First-principles data

r2SCAN-D4//ωB97X-D3(BJ) predicts that the gas-phase dissociation Ir(thd)(CO)2 → Ir(CO)2 + thd (thd: 2,2,6,6-tetramethyl-3,5-heptanedionato) (remark: not checked against measurements) has a bond dissociation energy at 0 K of 4.80 eV.

DFT (PBEsol) gives NiAl in Pm-3m, No. 221 ([100] tensile test at a constant confining pressure of 8 GPa, other stresses relaxed, stress and strain measured from the hydrostatically compressed state) a σ_true (tension, ε = 30%) of 22.2 GPa, a σ_true (tension, ε = 32.5%) of 26.0 GPa, a σ_true (tension, ε = 35%) of 29.9 GPa and a σ_true (tension, ε = 37.5%) of 33.6 GPa.

RPBE//r2SCAN+rVV10 predicts that the removal of one surface atom as GeO(g) on Si0.5Ge0.5(100)-(2×1), with one H on each dimer atom, after adsorbing 6.5 O per nm² (1.23 nm² cell) (remark: not checked against measurements; a rebuilt layer, which a real surface needn't reach; an upper bound; one random arrangement of the alloy) has an energy of removal at the most favourable site found, using surface ligands where any are needed of 2.82 eV.

HSE06 on r2SCAN geometries gives a Ga atom (neighbours O at 1.83, 1.87 and 1.89 Å; H at 1.60 Å; nearest metal Ga at 3.14 Å; 1.6 Å from the defect) at interstitial H (charge -1; as H on metal; nearest metals Ga at 1.6 Å, In at 2.1 Å, Ga at 2.9 Å, Ga at 3.3 Å and Ga at 3.7 Å) in amorphous In-Ga-Zn oxide (In:Ga:Zn = 2:1:1) (remark: such values missed their lab check; a learned potential made the glass; usually not the lowest form at this charge; includes a lasting rearrangement of the glass) a ⁷¹Ga NMR quadrupolar coupling parameter C_Q of -14.5 MHz and an asymmetry ηQ of the quadrupole coupling tensor of 0.10.

PBEsol on rescaled r2SCAN geometries predicts that a Cl interstitial in Ni3Al in Pm-3m, No. 221 (minimum-energy position, for HCl decomposing to dissolved Cl and free H2) (remark: not checked against measurements; run without spin, though r2SCAN would give the crystal moments; the small cell strains the interstitial, raising its energy) has a dissolution energy neglecting zero-point vibrations of 4.50 eV and a ZPE-corrected solution energy (ZPE from r2SCAN) of 4.52 eV.

r2SCAN+rVV10 predicts that RuO4 adsorbed on 0.25 ML O(hcp)/Ru(0001) in the (2×2) phase (A = 1.01 nm² per cell) (remark: a lower, reacted state exists) has a change in the cell's dipole moment on adsorption (positive if its positive end points outward) of -0.20 e Å, a change in work function upon adsorption of 0.36 eV, a zero-point vibrational energy correction to E_ads of -0.02 eV and an entropy change upon adsorption within the harmonic approximation, T = 250 °C, p = 1 bar of -173 J/(mol K).

HSE06 (relaxed in HSE06) predicts that interstitial O in amorphous In-Zn oxide (In:Zn = 1:2) (at a site where it rests at charge 0 as a peroxide ion, with O bonded to Zn at 1.99 Å, In at 2.13 Å, Zn at 2.45 Å, and O bonded to Zn at 2.08 Å, In at 2.30 Å, In at 2.31 Å, Fermi level at the conduction band minimum, against ½O2) (remark: a learned potential made the glass; not checked against measurements, and a related check on crystals missed; one site in one model) has an energy of formation for charge state 0 of 0.81 eV.

r2SCAN ΔSCF on r2SCAN+rVV10 geometries predicts that a Mo atom (in ClMoO2; bonded to 2 O and Cl, and to 2 N of the surface) of the adsorbed product of the step N-H* + MoO2Cl2 → N-MoO2Cl* + HCl on AlN(10-10), with one NH2 on each top Al and one H on each top N (coverage 1.08 per nm²) (remark: its lab check passed, but had no case like this; its calibration, in a metal, may not carry over; the product may have lower forms; less sure, as electrons probably drifted into a level that the hole pulls down; functionals disagree widely; less sure for a transition metal in a compound) has a Mo 3d5/2 BE (vs. E_vac of the adsorbate-free surface, one-point calibration to experiment) of 235.77 eV.